| crystal | symmetry | theory | mixing energy relative to RbF and CsF in the Fm-3m structure [meV atom⁻¹] |
|---|---|---|---|
| ordered Cs0.5Rb0.5F | P4/mmm | DFT (r2SCAN) | 17.86 |